bare AlN(10-10) surface, F atom (in F4Mo; bonded to Mo, and to Al of the surface; F-Mo 2.17 Å, F-surface Al 1.79 Å; one of 2 alike) of reacted MoF6 (split into F4Mo (on Al and N) and 2 × F (on Al)), coverage 1.08 per nm² | r2SCAN+rVV10 (remark: other products may be lower) | height along the surface normal, measured from the adsorbate-free slab's topmost heavy atom: 1.7 angstrom
bare β-Ga2O3(010), Si atom (in Cl4Si2; bonded to 2 Cl and Si, and to O of the surface; Si-Cl 2.04 Å, Si-Si 2.36 Å, Si-surface O 1.60 Å) of reacted Si2Cl6 (split into Cl4Si2 (on O) and 2 × Cl (on Ga)), coverage 0.73 per nm² | r2SCAN+rVV10 (remark: the surface is metastable, as it has a lower form; other products may be lower) | height along the surface normal, measured from the adsorbate-free slab's topmost heavy atom: 2.5 angstrom
a-Al2O3 (7.2 F/nm²), N atom (bonded to 2 C and Si, and to Al of the surface; N-C 1.50 Å, N-Si 1.82 Å, N-surface Al 2.10 Å) of intact adsorbed SiMe2(NMe2)2, coverage 0.90 per nm² | r2SCAN+rVV10 (remark: one small patch, and a learned potential made the glass; the surface is metastable, as it has a lower form) | height along the surface normal, measured from the adsorbate-free slab's topmost heavy atom: 0.4 angstrom
bare β-Si3N4(0001), Cl atom (bonded to Si; Cl-Si 2.09 Å; one of 2 alike) of intact adsorbed Si2Cl6, coverage 0.67 per nm² | r2SCAN+rVV10 (remark: the surface is metastable, as it has a lower form; partly dissociated, with a bond stretched by over 18%; at best metastable, as a reacted form is lower) | height along the surface normal, measured from the adsorbate-free slab's topmost heavy atom: 2.6 angstrom
bare (0001)-oriented ruthenium surface, Zr atom (bonded to H, 3 N and C, and to 2 Ru of the surface) of intact adsorbed ZrCp(NMe2)3, coverage 0.99 per nm² | r2SCAN+rVV10 (remark: partly dissociated, with a bond stretched by over 18%) | height along the surface normal, measured from the adsorbate-free slab's topmost heavy atom: 2.5 angstrom